{"compound": "ZnAg3La", "space_group": "Cm, no. 8", "method": "GGA-PBEsol", "average volume per atom [A^3/atom]": 20}
{"compound": "SnNiSeS2", "space_group": "C2/m, no. 12", "method": "r2SCAN+rVV10", "volumetric mass density [g/cc]": 4.586, "average nearest-neighbor distance [Å]": 2.310, "a-axis lattice constant [Å]": 15.00, "unit cell dimension b [Å]": 3.499, "length of lattice vector c [Å]": 9.637, "∠(a, c) of the conventional cell [°]": 113.4}
{"compound": "zirconium monosulfide", "space_group": "P4/nmm, no. 129", "system": "(110) plane strained biaxially by +0.8%", "method": "r²SCAN", "remark": "doubtful", "Fermi-surface average of vF [10⁵ m/s]": 4.670}
{"compound": "In6BiSbTe4", "space_group": "C2/m", "method": "AM05", "remark": "doubtful: it includes the strain energy of another functional's geometry", "E_form [eV/atom]": -0.2}